Simulation summary

## CsBrF (space group P4/mmm)
r²SCAN results
formation enthalpy: -1.9 eV atom⁻¹

## AgNO3 (space group No. 161)
r²SCAN results
formation enthalpy: -0.3 eV atom⁻¹
experiment: AgNO3 (Pbca): formation enthalpy -124.4 kJ/mol (298 K)

## ThPtGe (space group F-43m)
r²SCAN results
formation enthalpy: -1.1 eV atom⁻¹

## GaAlCl4 (space group No. 88)
r2SCAN+rVV10 results
formation enthalpy: -1.5 eV atom⁻¹

## Ti3N3IF2 (space group No. 47)
optB86b-vdW results
formation enthalpy: -1.9 eV atom⁻¹

## Th3In (space group No. 221)
r²SCAN results
formation enthalpy: -0.2 eV atom⁻¹

## KSnSb (space group P3m1)
r2SCAN+rVV10 results
formation enthalpy: -0.4 eV atom⁻¹

## TlAsTe2 (space group No. 166)
r²SCAN results
formation enthalpy: -0.1 eV atom⁻¹

## Li5Hg2Bi (space group No. 123)
r2SCAN+rVV10 results
formation enthalpy: -0.4 eV atom⁻¹

## rocksalt SrS
r²SCAN results
formation enthalpy: -2.5 eV atom⁻¹
experiment: formation enthalpy -452.7 kJ/mol, or -2.346 eV/atom (cubic, 298 K)

## KPdGe (space group No. 129)
r²SCAN results
formation enthalpy: -0.4 eV atom⁻¹

## ilmenite CdTiO3 (space group No. 148)
r2SCAN+rVV10 results
formation enthalpy: -2.6 eV atom⁻¹
experiment: formation enthalpy -1186.6 kJ/mol (hexagonal, 298 K)

## BaAgCuTe2 (space group No. 14)
r2SCAN+rVV10 results
formation enthalpy: -0.9 eV atom⁻¹

## Ag2ZnBr3Cl (space group Pmn21)
r2SCAN+rVV10 results
formation enthalpy: -0.7 eV atom⁻¹

## monoclinic KClO3 (space group P21/m)
HSE results
formation enthalpy: -0.7 eV atom⁻¹
experiment: formation enthalpy -397.73 kJ/mol (298.15 K)

## NH4BF4 (space group No. 216)
r2SCAN+rVV10 results
formation enthalpy: -1.8 eV atom⁻¹